First-principles data

BaHfSb2O8 (C2/m), -1.5% biaxial strain parallel to (001) | HSE06 hybrid DFT (remark: doubtful) | hole mass (harmonic mean over directions) 3.256 m_e
InGaTa2O8 (Cm) | r2SCAN meta-GGA | hole mass (harmonic mean over directions) 2.893 m_e
C5H5NO3S (P21/c), at 2 GPa | rVV10 (remark: doubtful) | hole mass (harmonic mean over directions) 7.646 m_e
ScZrTaO6 (P-31c), on the lattice of ScTiTaO6 | r2SCAN meta-GGA | hole mass (harmonic mean over directions) 1.155 m_e | shear modulus (Hill average) 98.51 GPa | Young's modulus (Hill average) 259.9 GPa | elastic constant C11 429.7 GPa | elastic constant C12 243.2 GPa
C6H12N3OP (R3m), at a pressure of 4 GPa | r2SCAN meta-GGA | hole mass (harmonic mean over directions) 1.815 m_e
NaCuMnSe2 (Cm), -0.8% biaxial strain in the (001) plane | DFT (PBEsol) (remark: doubtful) | hole mass (harmonic mean over directions) 0.342 m_e
CuAgB2S4 (I-4) | DFT (PBEsol) | hole mass (harmonic mean over directions) 0.742 m_e
Al2TaNbO8 (Cm), -1% biaxial strain parallel to (100) | revTPSS | hole mass (harmonic mean over directions) 2.809 m_e
ferroelectric lithium metatantalate (R3c), sheared by +3.38% between the [0001] and [11-20] axes | SOGGA (remark: doubtful) | hole mass (harmonic mean over directions) 2.007 m_e
C7H4Br2Se (P21/m) | r2SCAN+D3(BJ) (remark: doubtful) | hole mass (harmonic mean over directions) 3.031 m_e
Sr3Sc2O6 (I4/mmm) | r2SCAN+rVV10 | hole mass (harmonic mean over directions) 1.300 m_e
CsCl-type barium monoselenide | DFT-LDA | hole mass (harmonic mean over directions) 0.297 m_e
chalcopyrite zinc silicon diphosphide | DFT (PBEsol) | hole mass (harmonic mean over directions) 0.269 m_e; vs experimental value: hole mass = 0.4 m_e
Cs2CaPbBr6 (Fm-3m) | DFT (PBEsol) | hole mass (harmonic mean over directions) 1.047 m_e
C5H10CdN4O4S2 (P212121) | rVV10 (remark: doubtful) | hole mass (harmonic mean over directions) 5.994 m_e
ordered In0.5Al0.5Cl3 (C2) | r2SCAN+D3(BJ) | hole mass (harmonic mean over directions) 2.119 m_e | median energy of the optical transitions 10.10 eV